Simulation summary

ScZnGaAl (space group Pmmm); r2SCAN meta-GGA; field gradient Vzz (Al): 2.01 ×10²¹ V/m²; field gradient's asymmetry (Al): 0.29; quadrupole coupling size (Al): 7.14 MHz; highest NQR line (Al): 2.11 MHz
AcO2H2Cl (space group P21/m, no. 11); r2SCAN meta-GGA; field gradient Vzz (Ac): 23.9 ×10²¹ V/m²; field gradient's asymmetry (Ac): 0.19; field gradient Vzz (Cl): 1.50 ×10²¹ V/m²; field gradient's asymmetry (Cl): 0.66; quadrupole coupling size (Cl): 2.95 MHz; highest NQR line (Cl): 1.58 MHz
C9H7NO (space group P21/c, no. 14); r2SCAN+rVV10; field gradient Vzz (O): 13.3 ×10²¹ V/m²; field gradient's asymmetry (O): 0.30; quadrupole coupling size (O): 8.25 MHz; highest NQR line (O): 2.43 MHz; field gradient Vzz (N): -5.98 ×10²¹ V/m²; field gradient's asymmetry (N): 0.43
CaHCl2 (space group C2/m); r2SCAN+rVV10; field gradient Vzz (Ca): 1.72 ×10²¹ V/m²; field gradient's asymmetry (Ca): 0.06; quadrupole coupling size (Ca): 1.70 MHz; highest NQR line (Ca): 0.363 MHz; field gradient Vzz (H): 3.07 ×10²¹ V/m²; field gradient's asymmetry (H): 0.07
UBa2N3 (space group Cmme, no. 67); r2SCAN meta-GGA; field gradient Vzz (Ba): -12.4 ×10²¹ V/m²; field gradient's asymmetry (Ba): 0.91; quadrupole coupling size (Ba): 70.7 MHz; highest NQR line (Ba): 39.9 MHz
In3Np (space group Pm-3m, no. 221); r2SCAN meta-GGA; field gradient Vzz (In): 13.5 ×10²¹ V/m²; field gradient's asymmetry (In): 0.18; quadrupole coupling size (In): 251 MHz; highest NQR line (In): 41.7 MHz
ZrIn2Br2Cl4 (space group C2/m, no. 12); r2SCAN+rVV10; field gradient Vzz (Cl): 2.95 ×10²¹ V/m²; field gradient's asymmetry (Cl): 0.14; quadrupole coupling size (Cl): 5.82 MHz; highest NQR line (Cl): 2.92 MHz
Ba2CaMg3 (space group P4/mmm); r2SCAN meta-GGA; field gradient Vzz (Ba): -3.63 ×10²¹ V/m²; field gradient's asymmetry (Ba): 0.00; quadrupole coupling size (Ba): 20.7 MHz; highest NQR line (Ba): 10.4 MHz; field gradient Vzz (Ca): 1.07 ×10²¹ V/m²; field gradient's asymmetry (Ca): 0.00
AcSF (space group P4/nmm); r2SCAN meta-GGA; field gradient Vzz (F): 0.46 ×10²¹ V/m²; field gradient's asymmetry (F): 0.00
Al16Ir7Ca6 (space group Fm-3m, no. 225); r2SCAN meta-GGA; field gradient Vzz (Ca): 4.22 ×10²¹ V/m²; field gradient's asymmetry (Ca): 0.00; quadrupole coupling size (Ca): 4.16 MHz; highest NQR line (Ca): 0.891 MHz
FeCu2GeS4 (space group Pmn21, no. 31); r2SCAN meta-GGA; field gradient Vzz (Ge): 0.47 ×10²¹ V/m²; field gradient's asymmetry (Ge): 0.37; quadrupole coupling size (Ge): 2.23 MHz; highest NQR line (Ge): 0.367 MHz
CrSr2O4Cl (space group Pbcm, no. 57); r2SCAN+U; field gradient Vzz (Cr): -5.31 ×10²¹ V/m²; field gradient's asymmetry (Cr): 0.41; quadrupole coupling size (Cr): 19.3 MHz; highest NQR line (Cr): 9.89 MHz; field gradient Vzz (Cl): -2.76 ×10²¹ V/m²; field gradient's asymmetry (Cl): 0.40
V2BaAs2 (space group I4/mmm, no. 139); r2SCAN meta-GGA; field gradient Vzz (Ba): -9.62 ×10²¹ V/m²; field gradient's asymmetry (Ba): 0.00; quadrupole coupling size (Ba): 54.9 MHz; highest NQR line (Ba): 27.4 MHz; field gradient Vzz (V): 0.70 ×10²¹ V/m²; field gradient's asymmetry (V): 0.00
Cu2Au2Zn7 (space group C2/m); r2SCAN meta-GGA; field gradient Vzz (Cu): -1.73 ×10²¹ V/m²; field gradient's asymmetry (Cu): 0.99; quadrupole coupling size (Cu): 9.22 MHz; highest NQR line (Cu): 5.32 MHz
AuPdFe (space group I4mm, no. 107); r2SCAN meta-GGA; field gradient Vzz (Fe): 5.02 ×10²¹ V/m²; field gradient's asymmetry (Fe): 0.00; field gradient Vzz (Pd): 3.67 ×10²¹ V/m²; field gradient's asymmetry (Pd): 0.00; quadrupole coupling size (Pd): 58.6 MHz; highest NQR line (Pd): 17.6 MHz
Tl2MgRh3F12 (space group R-3m); r2SCAN meta-GGA; field gradient Vzz (Tl): -0.75 ×10²¹ V/m²; field gradient's asymmetry (Tl): 0.00; field gradient Vzz (Mg): 0.28 ×10²¹ V/m²; field gradient's asymmetry (Mg): 0.00; quadrupole coupling size (Mg): 1.37 MHz; highest NQR line (Mg): 0.411 MHz
L12 Ga3Sc (space group Pm-3m, no. 221); r2SCAN meta-GGA; field gradient Vzz (Sc): 0.00 ×10²¹ V/m²; field gradient Vzz (Ga): 6.70 ×10²¹ V/m²; field gradient's asymmetry (Ga): 0.00; quadrupole coupling size (Ga): 27.7 MHz; highest NQR line (Ga): 13.9 MHz
TlIBr (space group I4/mmm); r2SCAN+rVV10; field gradient Vzz (Tl): 1.09 ×10²¹ V/m²; field gradient's asymmetry (Tl): 0.00; field gradient Vzz (I): 121 ×10²¹ V/m²; field gradient's asymmetry (I): 0.00; quadrupole coupling size (I): 2015 MHz; highest NQR line (I): 605 MHz
Cd2HgMgS4 (space group I-42m, no. 121); r2SCAN+rVV10; field gradient Vzz (S): -4.05 ×10²¹ V/m²; field gradient's asymmetry (S): 0.95; quadrupole coupling size (S): 6.80 MHz; highest NQR line (S): 3.87 MHz
Ag6ZrSc (space group C2/m, no. 12); r2SCAN meta-GGA; field gradient Vzz (Sc): 2.13 ×10²¹ V/m²; field gradient's asymmetry (Sc): 0.04; quadrupole coupling size (Sc): 11.3 MHz; highest NQR line (Sc): 2.43 MHz; field gradient Vzz (Zr): 5.53 ×10²¹ V/m²; field gradient's asymmetry (Zr): 0.06
GaZnMg6 (space group Amm2, no. 38); r2SCAN meta-GGA; field gradient Vzz (Zn): 1.79 ×10²¹ V/m²; field gradient's asymmetry (Zn): 0.31; quadrupole coupling size (Zn): 5.29 MHz; highest NQR line (Zn): 1.56 MHz; field gradient Vzz (Ga): 3.31 ×10²¹ V/m²; field gradient's asymmetry (Ga): 0.07
Cu2Pt9Nb (space group P4/mmm, no. 123); r2SCAN meta-GGA; field gradient Vzz (Nb): -0.70 ×10²¹ V/m²; field gradient's asymmetry (Nb): 0.00; quadrupole coupling size (Nb): 5.38 MHz; highest NQR line (Nb): 0.896 MHz; field gradient Vzz (Cu): 0.47 ×10²¹ V/m²; field gradient's asymmetry (Cu): 0.00
Ge2TeSe (space group Pm, no. 6); r2SCAN+rVV10; field gradient Vzz (Se): -7.12 ×10²¹ V/m²; field gradient's asymmetry (Se): 0.40
Al3ZrHf5 (space group P63/mcm, no. 193); r2SCAN meta-GGA; field gradient Vzz (Zr): 2.85 ×10²¹ V/m²; field gradient's asymmetry (Zr): 0.00; quadrupole coupling size (Zr): 12.1 MHz; highest NQR line (Zr): 3.64 MHz; field gradient Vzz (Al): 0.70 ×10²¹ V/m²; field gradient's asymmetry (Al): 0.40